First-principles data

## amorphous InGaZnO4 (cooled at 3 K/ps), O atom (of a hydroxyl; neighbours In at 2.14 Å (which has 5 O), In at 2.25 Å (5 O); H at 0.979 Å; 0.98 Å from the defect) at interstitial H (charge +1; as a hydroxyl; nearest metals In at 2.6 Å, In at 2.6 Å, In at 2.6 Å, Zn at 2.7 Å and Zn at 3.0 Å), 1 eV broadening, energy scale calibrated to ZnO's measured peak
r2SCAN with a full core hole results
remark: not checked against measurements; a learned potential made the glass
X-ray absorption cross-section σ at O K-edge peak 1 of 3: 0.69 Mb
O K-edge XAS peak cross-section (peak 2 of 3): 1.03 Mb
O K-edge NEXAFS cross section at the 3rd of 3 maxima: 1.13 Mb

## a-In-Zn-O (cation ratio In:Zn = 5:1), O atom (of a hydroxyl; neighbours In at 2.14 Å (which has 5 O), In at 2.22 Å (6 O), In at 2.33 Å (5 O); H at 1.001 Å; 1.0 Å from the defect) at interstitial H (charge +1; as a hydroxyl; nearest metals In at 2.5 Å, In at 2.6 Å, In at 2.7 Å, In at 2.9 Å and In at 3.0 Å), spectral broadening 1 eV, measured ZnO peak used as the energy calibration standard
LAK with a full core hole on r2SCAN geometries results
remark: not checked against measurements; a learned potential made the glass
X-ray absorption cross-section σ at O K-edge peak 1 of 2: 0.92 Mb
O K-edge XAS peak cross-section (peak 2 of 2): 1.41 Mb

## a-Ga-Zn-O (cation ratio Ga:Zn = 5:1), O atom (neighbours Ga at 1.88 Å (which has 5 O), Zn at 1.91 Å (4 O), Ga at 2.01 Å (5 O)), sample 3, generated by quenching, no defect introduced, smeared by 1 eV, energy axis anchored to the peak position measured for ZnO
r2SCAN with half a core hole results
remark: not checked against measurements; a learned potential made the glass
X-ray absorption cross-section σ at O K-edge peak 1 of 2: 0.95 Mb
O K-edge XAS peak cross-section (peak 2 of 2): 1.12 Mb

## a-Ga-Zn-O (cation ratio Ga:Zn = 2:1), O atom (neighbours Ga at 1.87 Å (which has 4 O), Ga at 1.91 Å (4 O), Zn at 2.02 Å (4 O)), sample 8, generated by quenching, no defect introduced, smeared by 1 eV, energy axis anchored to the peak position measured for ZnO
LAK with a full core hole on r2SCAN geometries results
remark: not checked against measurements; a learned potential made the glass
O K-edge peak absorption cross section (single peak): 1.18 Mb

## amorphous indium gallium zinc oxide with an atomic ratio of In:Ga:Zn = 3:1:2, O atom (neighbours Zn at 1.92 Å (which has 4 O), In at 2.03 Å (5 O), In at 2.11 Å (6 O)), sample 6, generated by quenching, no defect introduced, smeared by 1 eV, energy axis anchored to the peak position measured for ZnO
r2SCAN with half a core hole results
remark: not checked against measurements; a learned potential made the glass
X-ray absorption cross-section σ at O K-edge peak 1 of 2: 0.83 Mb
O K-edge XAS peak cross-section (peak 2 of 2): 1.03 Mb

## a-In-Ga-O (cation ratio In:Ga = 1:2), O atom (neighbours Ga at 1.75 Å (which has 3 O), In at 2.15 Å (5 O), In at 2.26 Å (7 O); 2.79 Å from the defect) at an O vacancy (charge +2; the missing O was bonded to 2 Ga; nearest metals Ga at 2.2 Å, Ga at 2.7 Å, Ga at 2.9 Å, In at 3.4 Å and In at 3.5 Å), spectral broadening 1 eV, measured ZnO peak used as the energy calibration standard
r2SCAN with a full core hole results
remark: not checked against measurements; a learned potential made the glass
X-ray absorption cross-section σ at O K-edge peak 1 of 5: 0.86 Mb
O K-edge XAS peak cross-section (peak 2 of 5): 0.85 Mb
O K-edge NEXAFS cross section at the 3rd of 5 maxima: 0.54 Mb
O K-edge absorption cross section at the 4th of 5 peaks: 0.70 Mb
O K-edge absorption cross section at the 5th of 5 peaks: 0.42 Mb

## a-In-Ga-O (cation ratio In:Ga = 1:5), O atom (neighbours Ga at 1.83 Å (which has 4 O), Ga at 1.95 Å (5 O), Ga at 2.00 Å (4 O), In at 2.62 Å (6 O)), sample 5, generated by quenching, no defect introduced, smeared by 1 eV, energy axis anchored to the peak position measured for ZnO
r2SCAN with a full core hole results
remark: not checked against measurements; a learned potential made the glass
X-ray absorption cross-section σ at O K-edge peak 1 of 3: 1.21 Mb
O K-edge XAS peak cross-section (peak 2 of 3): 0.66 Mb
O K-edge NEXAFS cross section at the 3rd of 3 maxima: 0.58 Mb

## a-Ga-Zn-O (cation ratio Ga:Zn = 1:1), mean spectrum of 8 random O atoms, sample 6, generated by quenching, no defect introduced, smeared by 1 eV, energy axis anchored to the peak position measured for ZnO
r2SCAN with half a core hole results
remark: not checked against measurements; a learned potential made the glass
X-ray absorption cross-section σ at O K-edge peak 1 of 2: 1.12 Mb
O K-edge XAS peak cross-section (peak 2 of 2): 1.16 Mb

## amorphous In-Zn oxide (In:Zn = 1:5), O atom (neighbours Zn at 1.95 Å (which has 4 O), Zn at 1.96 Å (4 O), Zn at 1.96 Å (4 O), Zn at 1.99 Å (4 O)), defect-free, quenched sample 1, rearranged to a lower form, 1 eV broadening, energy scale calibrated to ZnO's measured peak
r2SCAN with half a core hole results
remark: not checked against measurements; a learned potential made the glass
X-ray absorption cross-section σ at O K-edge peak 1 of 2: 1.25 Mb
O K-edge XAS peak cross-section (peak 2 of 2): 0.59 Mb

## amorphous indium gallium zinc oxide with an atomic ratio of In:Ga:Zn = 2:1:3, O atom (neighbours Zn at 1.94 Å (which has 4 O), Zn at 2.03 Å (4 O), In at 2.10 Å (6 O), Zn at 2.13 Å (4 O)), sample 2, generated by quenching, no defect introduced, smeared by 1 eV, energy axis anchored to the peak position measured for ZnO
r2SCAN with a full core hole results
remark: not checked against measurements; a learned potential made the glass
O K-edge peak absorption cross section (single peak): 1.11 Mb

## amorphous Ga2O3, O atom (of a hydroxyl; neighbours Ga at 1.86 Å (which has 4 O), Ga at 1.95 Å (5 O); H at 1.009 Å; 1.01 Å from the defect) at interstitial H (charge +1; as a hydroxyl; nearest metals Ga at 2.4 Å, Ga at 2.4 Å, Ga at 2.6 Å, Ga at 2.7 Å and Ga at 3.4 Å), 1 eV broadening, energy scale calibrated to ZnO's measured peak
LAK with a full core hole on r2SCAN geometries results
remark: not checked against measurements; a learned potential made the glass
X-ray absorption cross-section σ at O K-edge peak 1 of 4: 1.22 Mb
O K-edge XAS peak cross-section (peak 2 of 4): 1.29 Mb
O K-edge NEXAFS cross section at the 3rd of 4 maxima: 0.67 Mb
O K-edge absorption cross section at the 4th of 4 peaks: 0.35 Mb

## a-In-Zn-O (cation ratio In:Zn = 1:2), O atom (neighbours Zn at 1.94 Å (which has 4 O), Zn at 1.97 Å (4 O), Zn at 2.07 Å (4 O), In at 2.14 Å (6 O)), sample 2, generated by quenching, no defect introduced, smeared by 1 eV, energy axis anchored to the peak position measured for ZnO
LAK with a full core hole on r2SCAN geometries results
remark: not checked against measurements; a learned potential made the glass
X-ray absorption cross-section σ at O K-edge peak 1 of 3: 1.24 Mb
O K-edge XAS peak cross-section (peak 2 of 3): 0.86 Mb
O K-edge NEXAFS cross section at the 3rd of 3 maxima: 0.44 Mb

## a-In-Zn-O (cation ratio In:Zn = 2:1), O atom (neighbours Zn at 1.94 Å (which has 4 O), In at 2.15 Å (6 O), In at 2.19 Å (6 O), In at 2.42 Å (6 O)), sample 1, generated by quenching, no defect introduced, smeared by 1 eV, energy axis anchored to the peak position measured for ZnO
r2SCAN with half a core hole results
remark: not checked against measurements; a learned potential made the glass
X-ray absorption cross-section σ at O K-edge peak 1 of 3: 1.09 Mb
O K-edge XAS peak cross-section (peak 2 of 3): 1.10 Mb
O K-edge NEXAFS cross section at the 3rd of 3 maxima: 0.37 Mb

## amorphous indium gallium zinc oxide with an atomic ratio of In:Ga:Zn = 2:1:1, O atom (neighbours Ga at 1.83 Å (which has 4 O), In at 2.13 Å (5 O), In at 2.16 Å (5 O)), sample 7, generated by quenching, no defect introduced, smeared by 1 eV, energy axis anchored to the peak position measured for ZnO
r2SCAN with half a core hole results
remark: not checked against measurements; a learned potential made the glass
X-ray absorption cross-section σ at O K-edge peak 1 of 4: 0.91 Mb
O K-edge XAS peak cross-section (peak 2 of 4): 1.14 Mb
O K-edge NEXAFS cross section at the 3rd of 4 maxima: 1.02 Mb
O K-edge absorption cross section at the 4th of 4 peaks: 0.50 Mb

## a-Ga-Zn-O (cation ratio Ga:Zn = 1:5), O atom (neighbours Zn at 1.87 Å (which has 4 O), Ga at 1.87 Å (3 O), Zn at 1.91 Å (4 O); 2.42 Å from the defect) at an O vacancy (charge 0; the missing O was bonded to 1 Ga and 3 Zn; nearest metals Ga at 1.5 Å, Zn at 1.6 Å, Zn at 2.7 Å, Zn at 2.8 Å and Zn at 3.1 Å), spectral broadening 1 eV, measured ZnO peak used as the energy calibration standard
r2SCAN with half a core hole results
remark: not checked against measurements; a learned potential made the glass
X-ray absorption cross-section σ at O K-edge peak 1 of 3: 1.14 Mb
O K-edge XAS peak cross-section (peak 2 of 3): 0.92 Mb
O K-edge NEXAFS cross section at the 3rd of 3 maxima: 0.68 Mb

## amorphous indium gallium zinc oxide with an atomic ratio of In:Ga:Zn = 3:2:1, O atom (neighbours Ga at 1.84 Å (which has 4 O), Zn at 1.91 Å (4 O), Zn at 1.92 Å (5 O)), sample 4, generated by quenching, no defect introduced, smeared by 1 eV, energy axis anchored to the peak position measured for ZnO
r2SCAN with a full core hole results
remark: not checked against measurements; a learned potential made the glass
X-ray absorption cross-section σ at O K-edge peak 1 of 3: 1.07 Mb
O K-edge XAS peak cross-section (peak 2 of 3): 0.91 Mb
O K-edge NEXAFS cross section at the 3rd of 3 maxima: 0.50 Mb

## amorphous Ga-Zn oxide (Ga:Zn = 1:2), O atom (neighbours Ga at 1.85 Å (which has 4 O), Zn at 1.97 Å (3 O), Zn at 2.06 Å (3 O), Zn at 2.09 Å (5 O); 2.75 Å from the defect) at an O vacancy (charge 0; the missing O was bonded to 1 Ga and 2 Zn; nearest metals Ga at 1.5 Å, Zn at 1.6 Å, Zn at 2.0 Å, Ga at 3.1 Å and Zn at 3.6 Å), 1 eV broadening, energy scale calibrated to ZnO's measured peak
LAK with a full core hole on r2SCAN geometries results
remark: not checked against measurements; a learned potential made the glass
X-ray absorption cross-section σ at O K-edge peak 1 of 2: 0.92 Mb
O K-edge XAS peak cross-section (peak 2 of 2): 0.55 Mb

## amorphous indium gallium zinc oxide with an atomic ratio of In:Ga:Zn = 2:3:1, O atom (neighbours Ga at 1.86 Å (which has 4 O), Ga at 2.06 Å (6 O), In at 2.20 Å (5 O), In at 2.23 Å (5 O)), sample 4, generated by quenching, no defect introduced, smeared by 1 eV, energy axis anchored to the peak position measured for ZnO
r2SCAN with half a core hole results
remark: not checked against measurements; a learned potential made the glass
X-ray absorption cross-section σ at O K-edge peak 1 of 3: 1.27 Mb
O K-edge XAS peak cross-section (peak 2 of 3): 0.86 Mb
O K-edge NEXAFS cross section at the 3rd of 3 maxima: 0.97 Mb

## amorphous indium gallium zinc oxide with an atomic ratio of In:Ga:Zn = 1:1:2, O atom (neighbours Ga at 1.86 Å (which has 4 O), Zn at 1.94 Å (4 O), Zn at 2.01 Å (4 O), In at 2.32 Å (6 O)), sample 7, generated by quenching, no defect introduced, smeared by 1 eV, energy axis anchored to the peak position measured for ZnO
r2SCAN with a full core hole results
remark: not checked against measurements; a learned potential made the glass
X-ray absorption cross-section σ at O K-edge peak 1 of 2: 1.20 Mb
O K-edge XAS peak cross-section (peak 2 of 2): 1.16 Mb

## amorphous In-Ga-Zn oxide (In:Ga:Zn = 3:1:1), O atom (neighbours Ga at 1.84 Å (which has 4 O), Zn at 2.04 Å (5 O), Zn at 2.17 Å (4 O), In at 2.22 Å (4 O); 2.71 Å from the defect) at an O vacancy (charge 0; the missing O was bonded to 2 In and 2 Zn; nearest metals In at 1.6 Å, In at 1.8 Å, Zn at 2.3 Å, Zn at 2.5 Å and Zn at 3.2 Å), 1 eV broadening, energy scale calibrated to ZnO's measured peak
r2SCAN with half a core hole results
remark: not checked against measurements; a learned potential made the glass; includes a lasting rearrangement of the glass
X-ray absorption cross-section σ at O K-edge peak 1 of 3: 1.12 Mb
O K-edge XAS peak cross-section (peak 2 of 3): 0.92 Mb
O K-edge NEXAFS cross section at the 3rd of 3 maxima: 0.72 Mb

## amorphous indium gallium zinc oxide with an atomic ratio of In:Ga:Zn = 1:4:1, O atom (neighbours Ga at 1.88 Å (which has 4 O), Zn at 2.03 Å (4 O), Zn at 2.03 Å (4 O), In at 2.14 Å (6 O)), sample 1, generated by quenching, no defect introduced, smeared by 1 eV, energy axis anchored to the peak position measured for ZnO
r2SCAN with a full core hole results
remark: not checked against measurements; a learned potential made the glass
X-ray absorption cross-section σ at O K-edge peak 1 of 2: 1.25 Mb
O K-edge XAS peak cross-section (peak 2 of 2): 0.85 Mb

## amorphous indium gallium zinc oxide with an atomic ratio of In:Ga:Zn = 1:3:2, O atom (neighbours Ga at 1.84 Å (which has 4 O), Ga at 1.88 Å (4 O), Ga at 1.98 Å (5 O), In at 2.53 Å (6 O); 2.4 Å from the defect) at an O vacancy (charge +2; the missing O was bonded to 1 In, 2 Ga and 1 Zn; nearest metals In at 2.1 Å, Zn at 2.3 Å, Ga at 2.4 Å, Ga at 2.4 Å and In at 2.8 Å), spectral broadening 1 eV, measured ZnO peak used as the energy calibration standard
LAK with a full core hole on r2SCAN geometries results
remark: not checked against measurements; a learned potential made the glass
X-ray absorption cross-section σ at O K-edge peak 1 of 3: 1.32 Mb
O K-edge XAS peak cross-section (peak 2 of 3): 0.98 Mb
O K-edge NEXAFS cross section at the 3rd of 3 maxima: 0.63 Mb

## a-In-Ga-O (cation ratio In:Ga = 3:1), O atom (neighbours In at 2.10 Å (which has 5 O), In at 2.14 Å (5 O), In at 2.18 Å (5 O); 2.86 Å from the defect) at an O vacancy (charge +2; the missing O was bonded to 4 In; nearest metals In at 2.2 Å, In at 2.4 Å, In at 2.7 Å, In at 2.7 Å and In at 3.3 Å), spectral broadening 1 eV, measured ZnO peak used as the energy calibration standard
r2SCAN with half a core hole results
remark: not checked against measurements; a learned potential made the glass; includes a lasting rearrangement of the glass
X-ray absorption cross-section σ at O K-edge peak 1 of 2: 0.95 Mb
O K-edge XAS peak cross-section (peak 2 of 2): 0.97 Mb